DFT results

PBE predicts that InGaAlP3 in P3m1 has an average electron effective mass of 0.12 m₀.